Compound, Symmetry, Functional, Remark, Result
V2RuIr, P21/m, DFT-r2SCAN, "metallic, and in good metals electrons carry most of the heat", bulk over shear modulus 2.58; longitudinal sound speed 5.77 km/s; transverse sound speed 2.92 km/s; mean sound speed 3.27 km/s; Debye temperature 408 K; minimum lattice thermal conductivity 1.1 W/(m K)
TiFeBi2O6, "P21/c, #14", r2SCAN+U, -, volume 12.3 Å³/atom
AgCu2Se2, P-3m1, r2SCAN+rVV10, -, permittivity at 633 nm (ε1) 4.8; permittivity at 633 nm (ε2) 0.30
AuZr4C2S, "P-6m2, #187", DFT-r2SCAN, -, states at the Fermi level 0.46 per eV per atom
FeSc2VO6, P1, r2SCAN+U, -, electron density of states mass 22 m_e; effective density of conduction states at 300 K 2.6e+21 per cm³; distance to the next conduction band of its spin 0.03 eV; hole mass 13 m_e; hole density of states mass 18 m_e; effective density of valence states at 300 K 1.9e+21 per cm³
Sc2MgIn, Fm-3m, DFT-r2SCAN, -, calculated band gap 0.00 eV
V3Mg2Ca3O12, "I41/acd, #142", r2SCAN+U, -, gap slope with pressure -13.3 meV/GPa; calculated gap slope with log volume 1.55 eV; calculated least direct gap slope with log volume 1.55 eV; log moment slope with log volume 0.12; hydrostatic bulk modulus 117 GPa
AlIr3Y2Si4, "P-4m2, #115", DFT-r2SCAN, -, volume 16.8 Å³/atom
Al4Ga2CuLa, "P4/mmm, #123", DFT-r2SCAN, -, elastic constant (C11) 139 GPa; elastic constant (C12) 54.4 GPa; elastic constant (C13) 60.1 GPa; elastic constant (C33) 165 GPa; elastic constant (C44) 72.2 GPa; elastic constant (C66) 57.1 GPa
Al7Ag2Ca2Sr, "R-3m, #166", DFT-r2SCAN, -, reflectance (450 nm) 58 %; reflectance (550 nm) 60 %; reflectance (633 nm) 61 %; reflectance (650 nm) 62 %
C6H5F, "P43212, #96", r2SCAN+rVV10, -, energy above hull 192 meV/atom; cohesive energy 5.10 eV/atom; density 1.41 g/cm³
TiV5Mo6, Immm, DFT-r2SCAN, -, mean Bader charge (Ti) 1.09 e; mean Bader charge (V) 0.62 e; mean Bader charge (Mo) -0.70 e
Pt6Ni2Fe, "Fmmm, #69", DFT-r2SCAN, -, "electrons per atom (filled shells, Fe 3d) 6.4; band centre from the Fermi level (filled shells, Fe 3d) -4.03 eV; electrons per atom (filled shells, Ni 3d) 8.7; band centre from the Fermi level (filled shells, Ni 3d) -2.23 eV; electrons per atom (filled shells, Pt 5d) 9.0; band centre from the Fermi level (filled shells, Pt 5d) -3.53 eV"
C14H8N2, "P21/c, #14", r2SCAN+rVV10, -, mean Bader charge (C) 0.14 e; mean Bader charge (H) 0.08 e; mean Bader charge (N) -1.29 e
Nb2S, "C2/m, #12", DFT-r2SCAN, -, shear modulus 61.5 GPa; Young's modulus 161 GPa; Poisson ratio 0.31; density 6.83 g/cm³; hydrostatic bulk modulus 138 GPa; universal anisotropy index 0.57
AgCsTeS3, "P21/c, #14", r2SCAN+rVV10, -, electron effective mass 1.40 m_e